crystal & symmetry & system & functional & remark & result & experimental value \\
\hline
rhombohedral SbAlP$_{2}$ & R3m & - & PBE & doubtful & density of states within about 0.2 eV of the Fermi level 0.095 states/eV per atom & - \\
face-centered cubic Pt & - & - & RPBE & - & density of states within about 0.2 eV of the Fermi level 1.931 states/eV per atom; mean Fermi velocity 3.935 10⁵ m/s; shear modulus (Hill average) 50.71 GPa; Young's modulus (Hill average) 141.8 GPa; elastic constant C11 286.4 GPa; elastic constant C12 204.3 GPa & shear modulus = 61 GPa (polycrystal, 291 K, pure, cast), Young's modulus = 170 GPa (fcc, 293 K), C11 = 347 GPa (cubic, single crystal, 298 K), C12 = 250.7 GPa (fcc, 298 K) \\
hexagonal V$_{2}$CuAuTe$_{4}$ & P$\bar{6}$m2 & - & AM05 & - & density of states within about 0.2 eV of the Fermi level 0.937 states/eV per atom; spin polarisation near the Fermi level 91.83 %; largest spin moment on one atom 2.042 μB & - \\
Zn3Sb2 & Pn-3m & - & LDA & doubtful & density of states within about 0.2 eV of the Fermi level 0.298 states/eV per atom & - \\
cubic Si$_{4}$GeC$_{3}$ & P$\bar{4}$3m & biaxial ε$_{∥}$ = -3%, (110) plane & PBE+D3(BJ) & - & density of states within about 0.2 eV of the Fermi level 0.123 states/eV per atom & - \\
CuNi & P-6m2 & at 2.5 GPa & PBE & doubtful & density of states within about 0.2 eV of the Fermi level 0.859 states/eV per atom; spin polarisation near the Fermi level -20.43 %; largest spin moment on one atom 0.164 μB & - \\
tetragonal WTa & P4/nmm & - & LDA & - & density of states within about 0.2 eV of the Fermi level 0.620 states/eV per atom; mean Fermi velocity 6.978 10⁵ m/s & - \\
trigonal PdCo$_{2}$ & P$\bar{3}$m1 & biaxial ε$_{∥}$ = -3%, (0001) plane & PBEsol & - & density of states within about 0.2 eV of the Fermi level 0.773 states/eV per atom; mean Fermi velocity 4.160 10⁵ m/s; spin polarisation near the Fermi level -54.35 %; largest spin moment on one atom 1.713 μB; energy relative to the unstrained cell 34.20 meV/atom; mean in-plane stress, positive in tension -16.35 GPa & - \\
tetragonal BiInCu$_{2}$Au$_{2}$ & I4mm & - & PBEsol & - & density of states within about 0.2 eV of the Fermi level 0.334 states/eV per atom & - \\
hexagonal MnFeGe & P6$_{3}$/mmc & - & PBEsol & - & density of states within about 0.2 eV of the Fermi level 0.793 states/eV per atom; spin polarisation near the Fermi level -26.19 %; largest spin moment on one atom 2.330 μB & - \\
tetragonal Co$_{2}$IrTa & P4/mmm & - & r2SCAN+rVV10 & - & density of states within about 0.2 eV of the Fermi level 0.593 states/eV per atom; mean Fermi velocity 3.600 10⁵ m/s & - \\
tetragonal Pt$_{3}$Fe$_{3}$TaSc & P$\bar{4}$m2 & biaxial ε$_{∥}$ = +2%, (001) plane & PBE & - & density of states within about 0.2 eV of the Fermi level 0.649 states/eV per atom; spin polarisation near the Fermi level -85.91 %; largest spin moment on one atom 2.232 μB; energy relative to the unstrained cell 8.736 meV/atom; mean in-plane stress, positive in tension 4.361 GPa & - \\
orthorhombic Li$_{8}$S & Immm & same cell size and shape as Ag$_{8}$S & rev-vdW-DF2 & - & density of states within about 0.2 eV of the Fermi level 0.238 states/eV per atom & - \\
tetragonal Al$_{2}$CoRu & P4/mmm & - & WC & - & density of states within about 0.2 eV of the Fermi level 0.555 states/eV per atom; mean Fermi velocity 3.857 10⁵ m/s & - \\
RuFeNiAl & F-43m & - & PBE & - & density of states within about 0.2 eV of the Fermi level 0.785 states/eV per atom; mean Fermi velocity 2.453 10⁵ m/s; spin polarisation near the Fermi level -63.69 %; largest spin moment on one atom 2.985 μB & - \\
rhombohedral Cu$_{3}$Pt$_{2}$ & R$\bar{3}$m & biaxial ε$_{∥}$ = +2%, (11$\bar{2}$0) plane & optB88-vdW & - & density of states within about 0.2 eV of the Fermi level 0.492 states/eV per atom & - \\